The P interstitial in β-silicon nitride was studied in DFT-r2SCAN, where its QTAIM charge of the P atom with the defect in the +2 charge state equals 0.99 e, its QTAIM charge of the P atom with the defect in the +1 charge state equals 0.46 e, its QTAIM charge of the P atom with the defect in the 0 charge state equals -0.13 e, its QTAIM charge of the P atom with the defect in the -1 charge state equals -0.73 e and its QTAIM charge of the P atom with the defect in the -3 charge state equals -1.87 e. Within DFT-r2SCAN, P on O's site in B-Nb2O5 (C2/c) (on the 4e site with 2 Nb neighbours at a mean 1.93 Å) is found to have a QTAIM charge of the P atom with the defect in the +7 charge state of 3.91 e, a QTAIM charge of the P atom with the defect in the +5 charge state of 2.41 e and a QTAIM charge of the P atom with the defect in the -1 charge state of -0.81 e. A P-on-Ga substitution in gallium(III) nitride was studied in DFT-r2SCAN, where its QTAIM charge of the P atom with the defect in the +2 charge state equals 3.45 e. Within r2SCAN+rVV10, the reaction P (adatom) + As (top layer) → P (top layer) + As (adatom) (incorporation of an adatom) on clean GaAs(110) (1.35 nm² cell) is found to have a Bader charge of the P atom (as an adatom) of -0.36 e and a Bader charge of the P atom (in the top layer) of -0.65 e. The P interstitial in sinoite (disilicon dinitride oxide) was studied in DFT-r2SCAN, where its QTAIM charge of the P atom with the defect in the +3 charge state equals 1.93 e, its QTAIM charge of the P atom with the defect in the +2 charge state equals 1.25 e, its QTAIM charge of the P atom with the defect in the +1 charge state equals 0.48 e, its QTAIM charge of the P atom with the defect in the 0 charge state equals -0.09 e, its QTAIM charge of the P atom with the defect in the -1 charge state equals -0.44 e and its QTAIM charge of the P atom with the defect in the -3 charge state equals -1.92 e. The P interstitial in tetragonal lead titanium oxide was studied in DFT-r2SCAN, where its QTAIM charge of the P atom with the defect in the +5 charge state equals 3.29 e, its QTAIM charge of the P atom with the defect in the +4 charge state equals 2.98 e, its QTAIM charge of the P atom with the defect in the +3 charge state equals 2.52 e and its QTAIM charge of the P atom with the defect in the -1 charge state equals -0.05 e. A P-on-O substitution in cubic yttrium(III) oxide was studied in DFT-r2SCAN, where its QTAIM charge of the P atom with the defect in the +5 charge state equals 2.29 e, its QTAIM charge of the P atom with the defect in the +1 charge state equals -0.60 e and its QTAIM charge of the P atom with the defect in the -1 charge state equals -1.75 e. Within DFT-r2SCAN, P on B's site in Al7BN8 (Cm) (an ordered alloy) is found to have a QTAIM charge of the P atom with the defect in the +2 charge state of 3.49 e, a QTAIM charge of the P atom with the defect in the 0 charge state of 1.97 e and a QTAIM charge of the P atom with the defect in the -2 charge state of 0.49 e. A P-on-Al substitution in aluminum nitride was studied in DFT-r2SCAN, where its QTAIM charge of the P atom with the defect in the +2 charge state equals 3.47 e, its QTAIM charge of the P atom with the defect in the 0 charge state equals 1.93 e and its QTAIM charge of the P atom with the defect in the -2 charge state equals 0.42 e. Within r2SCAN+rVV10, the P interstitial in gallium antimonide is found to have a QTAIM charge of the P atom with the defect in the +1 charge state of -0.69 e, a QTAIM charge of the P atom with the defect in the 0 charge state of -0.71 e and a QTAIM charge of the P atom with the defect in the -1 charge state of -0.83 e. Within DFT-r2SCAN, a P-on-O substitution in ordered Hf0.5Zr0.5O2 (P21) (an ordered alloy, on the 2a site with 2 Zr + 1 Hf + 1 O neighbours at a mean 2.21 Å) is found to have a QTAIM charge of the P atom with the defect in the +5 charge state of 2.35 e, a QTAIM charge of the P atom with the defect in the +3 charge state of 1.04 e, a QTAIM charge of the P atom with the defect in the +1 charge state of -0.24 e and a QTAIM charge of the P atom with the defect in the -1 charge state of -1.32 e. A P-on-O substitution in zirconium oxide (Pca21) (on the 4a site with 3 Zr + 1 O neighbours at a mean 2.23 Å) was studied in DFT-r2SCAN, where its QTAIM charge of the P atom with the defect in the +5 charge state equals 2.32 e, its QTAIM charge of the P atom with the defect in the +3 charge state equals 1.10 e, its QTAIM charge of the P atom with the defect in the +1 charge state equals -0.22 e and its QTAIM charge of the P atom with the defect in the -1 charge state equals -1.32 e. A P-on-Zn substitution in ordered inverse spinel zinc orthostannate (P4122) (on the 4c site with 4 O neighbours at a mean 1.99 Å) was studied in DFT-r2SCAN, where its QTAIM charge of the P atom with the defect in the +3 charge state equals 3.87 e.